| crystal | space group | functional | remark | formation energy referenced to the Pm-3m phases of NiAl and CoAl [meV atom⁻¹] |
|---|---|---|---|---|
| CoNiAl2 | P4/mmm | PBE | doubtful: it includes the strain energy of another functional's geometry | 17.79 |